Computed values

- S in place of one Si atom 4.4 Å below the Si-terminated tetragonal MoSi2(112) surface: BEEF-vdW on rescaled rev-vdW-DF2 geometries (remark: the same calculation in rev-vdW-DF2 missed its lab check on pure metals) reaction energy for substituting S for Si, consuming H2S(g) and releasing H2(g) and Si(s) 1.11 eV